- TiPt (space group No. 166): MEAM (force field) ΔE relative to Pmma 233.8 meV atom⁻¹
- TaRh (space group No. 62): r2SCAN-L (remark: doubtful: it includes the strain energy of another functional's geometry) ΔE relative to Pmma 44.18 meV atom⁻¹
- GeSe (space group No. 186): HSE06 (remark: doubtful: it includes the strain energy of another functional's geometry) ΔE relative to Pmma 178.7 meV atom⁻¹
- MoCu (space group No. 166): LDA (remark: doubtful: it includes the strain energy of another functional's geometry) ΔE relative to Pmma 115.6 meV atom⁻¹